First-principles data

formula	symmetry	theory	remark	energy of formation [eV per atom]
ordered In$_{0.5}$Ga$_{0.5}$S$_{0.5}$Se$_{0.5}$	Cm, No. 8	r²SCAN+D3(BJ)	doubtful: it includes the strain energy of another functional's geometry	-0.69